Calculations on Pd2PtAu2Ag (Amm2) with TPSS yield a density of states within about 0.4 eV of the Fermi level of 0.573 states/eV per atom.

Calculations on the Vac_Si× defect (site 2 of 3) in C₅Si₃V₂ (P3m1) (supercell size: 40 atoms) with GGA-PBE yield a density of states within about 0.4 eV of the Fermi level of 0.437 states/eV per atom.

Calculations on GeMoSi₅W₂ (Cm) with MACE-MPA-0 (machine-learned potential) yield a volume of 13.8 Å³ per atom.

With GGA-PBEsol, we obtain for CdTe₂Zn (I-42d) a calculated smallest direct gap of 0.926 eV.

Calculations on the N_O defect (site 3 of 8) in CuLiO₄P (P-1) (1 out of 16) with HSE03 yield a calculated gap between filled and empty levels of 1.808 eV, a net spin moment of the cell of 4.999 μB and a largest spin moment on one atom of 0.776 μB.

Calculations on the B_Ge defect (site 1 of 3) in Ge₃N₈Si₂Sn (Pm) (1 out of 6) with optB86b-vdW (remark: doubtful) yield a net spin moment of the cell of 0.345 μB and a largest spin moment on one atom of 0.107 μB.

Calculations on a vanadium-on-niobium substitution in Co₃Nb₂Ta (P4/mmm) (1 out of 8) with r²SCAN yield a lattice constant a of 3.064 Å, a lattice constant c of 9.194 Å, a mean distance from the doped site to its 8 nearest neighbours of 2.625 Å and a change in volume per atom of -1.327 %.

With GGA-PBE, we obtain for a (001) film of Ni2Cu3 (about 13 Å thick ({110} on the underlying cubic axes), with Pt for the outermost Ni) a mean distance to the nearest neighbour of 2.509 Å, a height between the outermost atoms of 11.69 Å and a distance from a replaced site to the nearest atom of the rest of the film of 2.586 Å.

With GGA-PBEsol, we obtain for GeSi₃W₂ (010) (Amm2) (4.6 Å thick film) a mean distance to the nearest neighbour of 2.554 Å, a distance between the film's outermost nuclei of 3.089 Å and a shortest distance between two atoms of 2.528 Å.

With vdW-DF-C09, we obtain for SiSn (Cm) a calculated band gap of 0.00 eV.

With r²SCAN+D3(BJ), we obtain for Sb substituting for Te (next to 2 Hf and 1 Ta) in HfTaTe4 (P2/m) (1 in 16) (remark: doubtful: the cells may differ in a second way, such as a distortion that only some of them made, so their differences needn't come from the stated change) a density of states within about 0.4 eV of the Fermi level of 0.399 states/eV per atom.

Calculations on Al₂GaIn₂Sb₅ (R3m) with GGA-PBE yield a lowest optical phonon at the zone centre (negative if imaginary) of 27.32 cm⁻¹.

Measurements on undoped N4Si3 (amorphous) find a band gap of 5.0 eV (298 K). Calculations on the In_Si defect in β-N₄Si₃ (1 out of 12) with HSE (remark: doubtful: the moment doesn't fit the electron count, so bands are partly filled on this k-mesh) yield a calculated widest gap near the Fermi level of 4.921 eV, a calculated gap between filled and empty levels of 0.000 eV, a net spin moment of the cell of 0.742 μB and a largest spin moment on one atom of 0.253 μB.

With GGA-PBEsol, we obtain for the Bi_Sn defect in rock-salt SeSn (6.25% Bi doping) a calculated gap between filled and empty levels of 0.000 eV.

Calculations on a neutral Se vacancy (site 2 of 2) in WSeS (P-3m1) (36-atom cell, from the pure elements) with MS2 (remark: doubtful: it includes the strain energy of another functional's geometry) yield a formation energy of 2.70 eV.

With RPBE+D3, we obtain for the (110) surface of cubic KBH4 (F-43m) (11.9 Å film) a calculated band gap of 5.08 eV.

With r²SCAN+rVV10, we obtain for Ge substituting for Sb (site 5 of 5) in BiSb5Te6 (P3m1) (6.67% Ge) (remark: doubtful: the moment doesn't fit the electron count, so bands are partly filled on this k-mesh) a net spin moment of the cell of 0.778 μB and a largest spin moment on one atom of 0.062 μB.

Calculations on delta-NW (11-20) (P-6m2) (8.6 Å thick film) with GGA-PBE yield a density of states within about 0.2 eV of the Fermi level of 0.536 states/eV per atom.

With GGA-PBEsol, we obtain for GeN₂Zn (010) (P2₁/c) (6.4 Å thick film) an ionization potential of 5.83 eV.

With HSE, we obtain for a freestanding sheet of CuO (remark: doubtful: this k-mesh is coarse for a metal) a work function of 4.93 eV.

When the (111) surface of Ni (Fm-3m) is measured, the work function is 5.22 eV (fcc, single crystal, (111) face, thermionic emission). Calculations on the (111) surface of Ni (Fm-3m) (8.0 Å film) with GGA-PBEsol yield a work function of 5.24 eV.

Calculations on Mo₂Ti (010) (P2₁/m) (8.8 Å thick film) with GGA-PBE yield a work function of 4.08 eV.

Calculations on AlNbRu₂ (110) (P4/mmm) (4.4 Å thick film) with GGA-PBE yield a calculated band gap of 0.00 eV.

With GGA-PBE, we obtain for the (11-20) surface of MnCdPI (P3m1) (5.9 Å film) (remark: doubtful: the cells may differ in a second way, such as a distortion that only some of them made, so their differences needn't come from the stated change) a mean distance to the nearest neighbour of 2.445 Å, a distance between the film's outermost nuclei of 6.493 Å and a shortest distance between two atoms of 2.208 Å.

Calculations on the Ca_Sr defect (12-fold site) in Ba₃O₂Pb₂Sr₃ (P-4m2) (16.7% Ca doping) with r²SCAN yield a calculated gap between filled and empty levels of 0.048 eV.

With LAK, we obtain for InGaAl3Sb5 (Cm) (remark: doubtful: it includes the strain energy of another functional's geometry) a formation energy of -0.25 eV per atom.

With GGA-PBEsol, we obtain for Au₄Cu (001) (C2/m) (17.5 Å thick film) a work function of 5.22 eV.

Calculations on Ge₂Hf₃ (100) (P4/mbm) (3.5 Å thick film) with GGA-PBEsol yield a surface energy of 2.40 J/m².

Calculations on Ba3GaN3 (P63/m) with GGA-PBEsol yield a volume of 22.3 Å³ per atom.

With GGA-PBE, we obtain for BaHfO₆SrTi (Cm) (remark: doubtful) a hole mass (harmonic mean over directions) of 1.240 m_e.

Calculations on the Hg_In defect in GaInTe₂ (P-6m2) (1 out of 8) with DFT-LDA (remark: doubtful) yield a net spin moment of the cell of 0.000 μB and a largest spin moment on one atom of 0.000 μB.

Calculations on double perovskite Ba₂CaMoO₆ (110) (11.8 Å thick film) with PW91 (remark: doubtful: it includes the strain energy of another functional's geometry) yield a surface energy of 0.92 J/m².